Cr1 F8 Fe2 Na1 O1 [Pnma] was studied in r2SCAN+U, where its ρ_calc equals 3.67 g/cm3 and its E_compound − E_competing phases equals 50 meV/atom.
Within r2SCAN+rVV10, MgRu2Te5 [Pmn21] is found to have a ρ_calc of 7.63 g/cm3, an E_compound − E_competing phases of 50 meV/atom and a cohesive energy Ec of 3.98 eV per atom.
Ba2 Sb6 Si1 [C2/m] was studied in DFT-r2SCAN, where its ρ_calc equals 5.52 g/cm3, its E_compound − E_competing phases equals 32 meV/atom, its cohesive energy Ec equals 3.25 eV per atom and its density of states at the Fermi energy equals 0.10 per eV per atom.
Within DFT-r2SCAN, Ge3 Pt1 [R-3m] is found to have a ρ_calc of 8.65 g/cm3, an E_compound − E_competing phases of 46 meV/atom, a cohesive energy Ec of 4.54 eV per atom and a density of states at the Fermi energy of 0.20 per eV per atom.
Within DFT-r2SCAN, Fe8 Ni1 Rh7 [Pm-3m] is found to have a ρ_calc of 9.63 g/cm3, an E_compound − E_competing phases of 33 meV/atom, a cohesive energy Ec of 5.19 eV per atom and a density of states at the Fermi energy of 0.98 per eV per atom.
Within r2SCAN+U, O5 Sr3 V1 [P4/nmm] is found to have a ρ_calc of 5.14 g/cm3, an E_compound − E_competing phases of 7 meV/atom and a density of states at the Fermi energy of 0.09 per eV per atom.
Within r2SCAN+U, Al1 O4 Ru1 [I41md] is found to have a ρ_calc of 5.42 g/cm3 and an E_compound − E_competing phases of 7 meV/atom.
S1 Sc3 Se3 [I4132] was studied in r2SCAN+rVV10, where its ρ_calc equals 4.42 g/cm3, its E_compound − E_competing phases equals 26 meV/atom, its cohesive energy Ec equals 5.43 eV per atom and its density of states at the Fermi energy equals 0.41 per eV per atom.
Au3 Ni2 Y1 [P6/mmm] was studied in DFT-r2SCAN, where its ρ_calc equals 12.64 g/cm3, its E_compound − E_competing phases equals 208 meV/atom, its cohesive energy Ec equals 4.25 eV per atom and its density of states at the Fermi energy equals 0.35 per eV per atom.
Within r2SCAN+U+rVV10, Bi1 O6 V3 [Pbcm] is found to have a ρ_calc of 6.76 g/cm3 and an E_compound − E_competing phases of 27 meV/atom.
S6 Sb3 V1 [P21/m] was studied in r2SCAN+rVV10, where its ρ_calc equals 4.33 g/cm3, its E_compound − E_competing phases equals 21 meV/atom and its cohesive energy Ec equals 3.71 eV per atom.
Within r2SCAN+rVV10, Bi3 Cu3 Si2 [Pm] is found to have a ρ_calc of 8.47 g/cm3, an E_compound − E_competing phases of 69 meV/atom, a cohesive energy Ec of 3.68 eV per atom and a density of states at the Fermi energy of 0.23 per eV per atom.